Calculated properties

gas-phase reaction ZnI2 → Zn + I2 | CCSD(T)//PBE0-D3(BJ) (remark: not checked against measurements) | ΔH_298K of reaction: 276.8 kJ mol⁻¹
alpha-quartz SiO2, Ge(Si)-Al(Si) associate, charge 0, spin 1/2, about C1 symmetry, nucleus: Si with 4 O at 1.59 to 1.62 Å, 3.5 Å from the atom with the most spin | PBEsol on HSE06 geometries (remark: HSE06, which gave the structure, may spread the hole too far) | Voronoi atomic spin population ρ: -0.001 electrons
Mo self-diffusion along the coincidence interface of Mo(110) with Ti(0001), matched at 15:14 surface cells, rotated by 0.4°, Ti strained by 1.4% and -0.6% | PBEsol (remark: the same calculation in r2SCAN missed its lab check; an idealized interface; metastable, as the host can rebuild around the defect) | Evf of Mo: 2.69 eV
amorphous In-Ga-Zn-O (In:Ga:Zn = 5:1:3), Zn atom (bonded to 4 O; 3.69 Å from the defect) at interstitial H (charge +1; as a hydroxyl; nearest metals In at 2.5 Å, In at 2.6 Å, In at 2.7 Å, In at 2.7 Å and In at 3.0 Å) | r2SCAN (remark: not checked against measurements; a learned potential made the glass; without the cell's charged background, about 0.2 eV higher per unit of positive charge; with the core hole its sign may differ) | initial-state zinc 1s core-electron binding energy minus its mean value in the film without defects: 0.12 eV | Zn 1s BE shift (initial state only, same atom, defective minus pristine): -0.04 eV